formula  symmetry  functional  result
Bi2Sb2Se3  #166  G0W0 from HSE06 with spin-orbit coupling  E_inv (G0W0, negative for inverted bands) -1.07 eV; classification margin from one-shot GW 0.85 eV; lasting inversion energy from one-shot GW -0.85 eV
tetradymite-type Bi2Te2Se  R-3m  G0W0 from HSE06 with spin-orbit coupling  E_inv (G0W0, negative for inverted bands) -0.33 eV; classification margin from one-shot GW 0.33 eV; lasting inversion energy from one-shot GW -0.33 eV
Ga2SnTe  #122  G0W0 from HSE06 with spin-orbit coupling  E_inv (G0W0, negative for inverted bands) 0.64 eV; classification margin from one-shot GW 0.64 eV; lasting inversion energy from one-shot GW 0.64 eV
Ge2As2Te5  P-3m1  G0W0 from HSE06 with spin-orbit coupling  E_inv (G0W0, negative for inverted bands) 0.48 eV; classification margin from one-shot GW 0.48 eV
As2PoTe2  #166  G0W0 from HSE06 with spin-orbit coupling  E_inv (G0W0, negative for inverted bands) 0.09 eV; classification margin from one-shot GW 0.09 eV; lasting inversion energy from one-shot GW 0.09 eV
rhombohedral antimony telluride  -  G0W0 from HSE06 with spin-orbit coupling  E_inv (G0W0, negative for inverted bands) 0.08 eV; classification margin from one-shot GW 0.08 eV; lasting inversion energy from one-shot GW 0.08 eV
zinc-blende mercury selenide  -  G0W0 from HSE06 with spin-orbit coupling  E_inv (G0W0, negative for inverted bands) -0.32 eV; classification margin from one-shot GW 0.32 eV; lasting inversion energy from one-shot GW 0.00 eV
NaCdBi  #129  G0W0 from HSE06 with spin-orbit coupling  E_inv (G0W0, negative for inverted bands) -0.76 eV; classification margin from one-shot GW 0.49 eV; lasting inversion energy from one-shot GW 0.00 eV